DFT results

| Crystal | Case | Functional | Remark | Transition-state destabilisation relative to the clean surface, both energies referenced to the gas (positive = less stable) [eV] |
|---|---|---|---|---|
| decomposition of surface-bound SiH3Cl to surface-bound SiH2Cl and H on Si-terminated MnP-type RhSi(011) (b < a < c) bearing a F precoverage of 10.1 per nm² | slab area 1.58 × 10⁻¹⁴ cm² per cell | optB88-vdW//rev-vdW-DF2 | the same calculation in rev-vdW-DF2 missed its lab check on clean surfaces' barriers; the layer has a lower arrangement that the search missed; the saddle has no imaginary mode on a rigid slab; the surface itself rearranges; counts from the reactant's rearranged layer; may include a further rebuilding of the surface; the saddle is mainly another motion than the bond's breaking; it binds differently on the clean surface | -0.12 |
| H-elimination step Mo((CH3)3CN)2(N(CH3)2)2* → Mo((CH3)3CN)2(CH3NCH2)(N(CH3)2)* + H* on an Mo(321) surface carrying 16.2 B atoms nm⁻² | slab area 1.67 × 10⁻¹⁴ cm² per cell | r²SCAN+rVV10//rev-vdW-DF2 | the same calculation in rev-vdW-DF2 missed its lab check on clean surfaces' barriers; the barrier may be far too high, as the path may not begin at the reactant's lowest pose; only an estimate, as no saddle converged; the clean surface's value is doubtful | 2.15 |
| reaction MoH2Cp2* → MoHCp2* + H* on Si-terminated tetragonal MoSi2(112) precovered with 4.8 CH3 per nm² | slab area 1.65 × 10⁻¹⁴ cm² per cell | RPBE//rev-vdW-DF2 | the surface itself rearranges; the layer rearranges into a higher form than its reference, and a lower one may exist; the clean surface was searched harder than the layer; it binds differently on the clean surface | 2.44 |
| reaction Ru(C2H5)Cp(CO)2* → Ru(C2H5)(CO)2* + (Cp)* on Ru(0001) precovered with 5.0 C2H5 per nm² | slab area 1.59 × 10⁻¹⁴ cm² per cell | r²SCAN+rVV10//rev-vdW-DF2 | the same calculation in rev-vdW-DF2 missed its lab check on clean surfaces' barriers; the layer rearranges into a higher form than its reference, and a lower one may exist; the search may have missed a lower arrangement of the layer; only an estimate, as no saddle converged; it binds differently on the clean surface; the clean surface's value is doubtful | 3.25 |
| reaction TaCl5* → TaCl4* + Cl* on Al-terminated Al3Ta(110) precovered with 7.2 Cl per nm² | slab area 1.4 × 10⁻¹⁴ cm² per cell | optB88-vdW//rev-vdW-DF2 | the same calculation in rev-vdW-DF2 missed its lab check on clean surfaces' barriers; the barrier may be far too high, as the path may not begin at the reactant's lowest pose; the surface itself rearranges; counts from the reactant's rearranged layer; may include a further rebuilding of the surface; DFT didn't follow the whole path; it binds differently on the clean surface | 2.44 |
| surface reaction H2O* → OH* + H* on the (111) face of rhodium at an initial methylcyclopentadienyl (MeCp) coverage of 1.9 nm⁻² | slab area 1.57 × 10⁻¹⁴ cm² per cell | r²SCAN+rVV10//rev-vdW-DF2 | the same calculation in rev-vdW-DF2 missed its lab check on clean surfaces' barriers; the slab's lower magnetic state isn't used; it binds differently on the clean surface; the clean surface's cell may differ in width | -0.08 |
| Si3H8* → SiH3SiH2SiH2* + H* on Si-terminated C54-TiSi2(111) with preadsorbed N(CH3)2 at 3.7 nm⁻² | slab area 1.36 × 10⁻¹⁴ cm² per cell | r²SCAN+rVV10//rev-vdW-DF2 | the same calculation in rev-vdW-DF2 missed its lab check on clean surfaces' barriers; the surface itself rearranges; the layer rearranges into a higher form than its reference, and a lower one may exist; it binds differently on the clean surface | 1.27 |
| reaction AlH(CH3)2* → Al(CH3)2* + H* on Al-terminated RuAl(100) precovered with 1.9 chd per nm² | 1.61 nm² cell, chd: 1,3-cyclohexadiene | optB88-vdW//rev-vdW-DF2 | the same calculation in rev-vdW-DF2 missed its lab check on clean surfaces' barriers; the program warned about an electronic state; the clean surface's cell may differ in width | -0.13 |
| SiH3Cl* → SiH2Cl* + H* step on a NiSi(111) slab with Ni/Si termination and 1.9 Me-amd per nm² already adsorbed | 1.54 nm² cell, Me-amd: N,N'-dimethylacetamidinate | optB88-vdW//rev-vdW-DF2 | the same calculation in rev-vdW-DF2 missed its lab check on clean surfaces' barriers; the layer rearranges into a higher form than its reference, and a lower one may exist; the search may have missed a lower arrangement of the layer; the barrier may be too low, as DFT didn't follow the whole path; getting through the layer probably has a higher barrier; the clean surface's cell may differ in width; the clean surface's value is doubtful; it binds differently on the clean surface | -0.15 |
| reaction Al(N(CH3)2)3* → Al(N(CH3)2)2* + N(CH3)2* on Al/Ni-terminated NiAl(110) precovered with 2.4 dmap per nm² | 1.64 nm² cell, dmap: 1-dimethylamino-2-propoxide | optB88-vdW//rev-vdW-DF2 | the same calculation in rev-vdW-DF2 missed its lab check on clean surfaces' barriers; the layer has a lower arrangement that the search missed; the surface itself rearranges; the layer rearranges into a higher form than its reference, and a lower one may exist | 1.56 |
| splitting of surface-bound SiH3N(CH3)2 into adsorbed SiH2N(CH3)2 and one hydrogen adatom on the silicon-terminated (10-12) face of NbSi2 precovered with 16.3 fluorine atoms per square nanometer | slab area 1.53 × 10⁻¹⁴ cm² per cell | optB88-vdW//rev-vdW-DF2 | the same calculation in rev-vdW-DF2 missed its lab check on clean surfaces' barriers; the layer has a lower arrangement that the search missed; the surface itself rearranges; the layer rearranges into a higher form than its reference, and a lower one may exist; may include a further rebuilding of the surface; it binds differently on the clean surface | 1.82 |
| SiHCl3* → SiCl3* + H* step on IrSi(011) with Si termination, axes b < a < c, and 19.1 Ir per nm² preadsorbed | slab area 1.57 × 10⁻¹⁴ cm² per cell | r²SCAN+rVV10//rev-vdW-DF2 | the same calculation in rev-vdW-DF2 missed its lab check on clean surfaces' barriers; it binds differently on the clean surface; further bonds break past the saddle | -0.05 |
| the reaction chd* → cyclo[CH2CHCHCHCHCH]* + H* on Ir(111) precovered with 1.9 hfac per nm² | 1.61 nm² cell, chd: 1,3-cyclohexadiene, hfac: hexafluoroacetylacetonate | r²SCAN+rVV10//rev-vdW-DF2 | the same calculation in rev-vdW-DF2 missed its lab check on clean surfaces' barriers; the clean surface's cell may differ in width | -0.02 |
| the reaction TaI5* + H* → TaI4* + HI* on Si-terminated TaSi2(10-12) precovered with 13.8 H per nm² | 1.53 nm² cell | RPBE//rev-vdW-DF2 | the surface itself rearranges; the layer rearranges into a higher form than its reference, and a lower one may exist; the clean surface was searched harder than the layer; only an estimate, as no saddle converged; it binds differently on the clean surface; the clean surface's value is doubtful | 1.15 |
| WOCl4(ads) → WOCl3(ads) + Cl(ads) on Si-terminated tetragonal WSi2(112), N(CH3)2-precovered at 3.2 nm⁻² | slab area 1.24 × 10⁻¹⁴ cm² per cell | r²SCAN+rVV10//rev-vdW-DF2 | the same calculation in rev-vdW-DF2 missed its lab check on clean surfaces' barriers; the layer rearranges into a higher form than its reference, and a lower one may exist; the clean surface was searched harder than the layer; the clean surface's value is doubtful | 0.88 |
| Ti(CH3)Cl3_ad → TiCl3_ad + CH3_ad on Ti-precovered Al3Ti(110) (Al-term., 17.9 Ti_ad/nm²) | slab area 1.4 × 10⁻¹⁴ cm² per cell | optB88-vdW//rev-vdW-DF2 | the same calculation in rev-vdW-DF2 missed its lab check on clean surfaces' barriers; the saddle has no imaginary mode on a rigid slab; the surface itself rearranges; the clean surface was searched harder than the layer | -4.46 |